First-principles data

crystal	case	method	remark	E_HOMO − E_vac (atom side) [eV]	ε_LUMO relative to E_vac on the atom's side [eV]
one Li atom on free-standing monolayer 1H-MoS2 with a 21.8° tilt boundary of pentagons and heptagons, with S-S bonds	where it lands, in a periodic sheet of 120 atoms	HSE06+rVV10 on r2SCAN+rVV10 geometries	the cell has a second, opposite boundary; the spin state depends on the k-mesh	-5.51	-5.13
one Ta atom on free-standing monolayer 1H-WS2 with O in place of one S of the upper face	where it lands from above, in a periodic sheet of 81 atoms	r2SCAN+rVV10	-	-4.44	-3.97